Computed values

Crystal & Symmetry & Functional & Result \\
\hline
V2ZrSe6 & No. 162 & LDA & N(E) within ~0.2 eV of EF 0.683 states/eV per atom; spin polarization around the Fermi energy 60.31 %; maximum local spin moment 1.012 μB \\
Ir2Fe2TiZrSi2 & No. 115 & HLE17 & N(E) within ~0.2 eV of EF 0.490 states/eV per atom \\